Compound, Symmetry, System, Functional, Remark, Result
LaCuHf2N4, Cmcm, "V on Hf's site, in equilibrium with the phases into which the crystal would decompose", r2SCAN with HSE06 band edges, -, charge-state +1 formation energy (EF at the VB maximum) 1.32 eV; charge-state 0 formation energy (EF at the VB maximum) 1.94 eV; charge-state -1 formation energy (EF at the VB maximum) 3.17 eV
Ba2LaBiO6, C2/m, "Y on Ba's site, in the growth that favours it most", r2SCAN with HSE06 band edges, -, charge-state +1 formation energy (EF at the VB maximum) -0.23 eV
fergusonite lanthanum orthoniobate, -, "lanthanum-on-niobium antisite, in the growth that favours it most", r2SCAN with HSE06 band edges, -, charge-state -1 formation energy (EF at the VB maximum) 4.54 eV; charge-state -2 formation energy (EF at the VB maximum) 5.89 eV
CaZnO2, Pna21, "Ca vacancy, in the growth that favours it most", r2SCAN with HSE06 band edges, -, charge-state +3 formation energy (EF at the VB maximum) 2.05 eV
rhombohedral BiAlO3, R3c, "Al vacancy, in the growth that favours it most", r2SCAN with HSE06 band edges, -, charge-state +1 formation energy (EF at the VB maximum) 3.54 eV
Bi3TaO7, P-1, "Sn on Bi's site, site 2i at 0.27 0.54 0.87, in the growth that favours it most", r2SCAN with HSE06 band edges, -, charge-state +1 formation energy (EF at the VB maximum) 0.26 eV
Zn2WO4, C2/c, "tungsten-on-zinc antisite, in the growth that favours it most", r2SCAN with HSE06 band edges, -, charge-state +3 formation energy (EF at the VB maximum) 1.58 eV; charge-state +2 formation energy (EF at the VB maximum) 1.71 eV
Cd2ZnO3, Imm2, "fluorine-on-oxygen substitution, site 4d at 0 0.15 0.78, in the growth that favours it most", r2SCAN with HSE06 band edges, "further charges may be stable; Its formation energy is below zero at every Fermi level, so either the crystal takes up this defect in bulk, or a competing phase that would limit it isn't listed", charge-state 0 formation energy (EF at the VB maximum) -0.52 eV
SrYF5, C2/c, "hafnium-on-yttrium substitution, in the growth that favours it most", r2SCAN with HSE06 band edges, -, charge-state 0 formation energy (EF at the VB maximum) 0.91 eV
Pb3GeO5, P21, "C on O's site, site 2a at 0.2 0.54 0.4, in the growth that favours it most", r2SCAN with HSE06 band edges, -, charge-state +3 formation energy (EF at the VB maximum) 0.50 eV
niobium oxide trifluoride, Cmcm, "molybdenum-on-niobium substitution, in the growth that favours it most", r2SCAN+rVV10 with HSE06 band edges, further charges may be stable, charge-state +1 formation energy (EF at the VB maximum) -3.20 eV
Ba3Ti2O7, Fmm2, "chlorine-on-oxygen substitution, site 8c at 0 0.19 0.51, in the growth that favours it most", r2SCAN with HSE06 band edges, further charges may be stable, charge-state +1 formation energy (EF at the VB maximum) -2.36 eV; charge-state 0 formation energy (EF at the VB maximum) 1.50 eV
rutile TiO2, P42/mnm, "Ta on Ti's site, in the growth that favours it most", r2SCAN with HSE06 band edges, further charges may be stable, charge-state +1 formation energy (EF at the VB maximum) -2.96 eV; charge-state 0 formation energy (EF at the VB maximum) 0.26 eV
Ba4Ga2O7, P21/c, "gallium interstitial, in the growth that favours it most", r2SCAN with HSE06 band edges, -, charge-state +2 formation energy (EF at the VB maximum) -3.18 eV; charge-state +1 formation energy (EF at the VB maximum) -0.86 eV
Hf2N2S, Immm, "niobium-on-hafnium substitution, in the growth that favours it most", r2SCAN with HSE06 band edges, further charges may be stable, charge-state +1 formation energy (EF at the VB maximum) -1.03 eV; charge-state 0 formation energy (EF at the VB maximum) 1.18 eV; charge-state -1 formation energy (EF at the VB maximum) 3.67 eV; charge-state -2 formation energy (EF at the VB maximum) 6.74 eV; charge-state -3 formation energy (EF at the VB maximum) 9.75 eV
NaSmSe2, R-3m, "samarium interstitial, in the growth that favours it most", r2SCAN+rVV10 with HSE06 band edges, further charges may be stable, charge-state +3 formation energy (EF at the VB maximum) -4.10 eV; charge-state +2 formation energy (EF at the VB maximum) -2.13 eV
IGZO, R3m, "tantalum-on-gallium substitution, in the growth that favours it most", r2SCAN with HSE06 band edges, further charges may be stable, charge-state +1 formation energy (EF at the VB maximum) -1.27 eV
tetragonal AGS, -, "gallium-on-sulfur antisite, in the growth that favours it most", r2SCAN with HSE06 band edges, further charges may be stable, charge-state +3 formation energy (EF at the VB maximum) 0.94 eV; charge-state +2 formation energy (EF at the VB maximum) 1.28 eV
rhombohedral lanthanum gallium oxide, R-3c, "gallium-on-lanthanum antisite, in the growth that favours it most", r2SCAN with HSE06 band edges, -, charge-state +1 formation energy (EF at the VB maximum) 1.58 eV
rock-salt SrO, Fm-3m, "N on O's site, in the growth that favours it most", r2SCAN with HSE06 band edges, -, charge-state +1 formation energy (EF at the VB maximum) -0.04 eV; charge-state 0 formation energy (EF at the VB maximum) 1.16 eV
Ba2Bi2O7, Imma, "barium-on-bismuth antisite, site 4d at 0.25 0.25 0.75, in equilibrium with the phases into which the crystal would decompose", r2SCAN with HSE06 band edges, -, charge-state -2 formation energy (EF at the VB maximum) 6.76 eV; charge-state -3 formation energy (EF at the VB maximum) 8.34 eV
zircon-type scandium orthoarsenate, -, "oxygen interstitial, in the growth that favours it most", r2SCAN with HSE06 band edges, further charges may be stable, charge-state +2 formation energy (EF at the VB maximum) 0.61 eV; charge-state +1 formation energy (EF at the VB maximum) 2.06 eV
BaGeOF4, Pbcm, "La on Ba's site, in the growth that favours it most", r2SCAN with HSE06 band edges, further charges may be stable, charge-state +1 formation energy (EF at the VB maximum) -2.40 eV
SrHg2O2Cl2, P21/c, "chlorine-on-oxygen antisite, site 4e at 0.33 0.08 1.0, in equilibrium with the phases into which the crystal would decompose", r2SCAN with HSE06 band edges, -, charge-state +1 formation energy (EF at the VB maximum) -0.98 eV